* amorphous TiO2 with 4.1 OH per nm², HfCl4 adsorbed on a full inhibitor layer of ethanol (bound by EtOH + OH* → C2H5O* + H2O; 4.1 per nm²), less one molecule per cell,, 1.46 nm² cell: r²SCAN+rVV10 (remark: one patch of a glass that a learned potential made) shortest distance from the molecule's Cl to the surface's Ti 2.63 Å, shortest distance from the molecule's Hf to the surface's O 2.15 Å, shortest distance from the molecule's Hf to an inhibitor's O 2.12 Å, height of the precursor's Hf above the undisturbed layer's top heavy atom -0.4 Å, net Bader charge of the adsorbed molecule -0.12 e
* bare C54-TiSi2(001), MoCl5 adsorbed on a full inhibitor layer of trimethoxy(propyl)silane (bound by Si(nPr)(OMe)3 → SiC5H13O2* + CH3O*; 1.3 per nm²), 1.57 nm² cell: r²SCAN+rVV10 (remark: the inhibitors move aside, over an unknown barrier; the slab has a lower form) shortest distance from the molecule's Cl to the surface's Ti 2.51 Å, shortest distance from the molecule's Mo to the surface's Si 2.53 Å, height of the precursor's Mo above the undisturbed layer's top heavy atom -1.9 Å
* clean TiN (100) facet, MoCl5 adsorbed on a full inhibitor layer of trimethoxy(phenyl)silane (bound by SiPh(OMe)3 → SiC8H11O2* + CH3O*; 1.1 per nm²), 1.78 nm² cell: r²SCAN+rVV10 (remark: its electronic state is in doubt) shortest distance from the molecule's Cl to the surface's Ti 2.43 Å, height of the precursor's Mo above the undisturbed layer's top heavy atom -1.8 Å, net Bader charge of the adsorbed molecule -1.63 e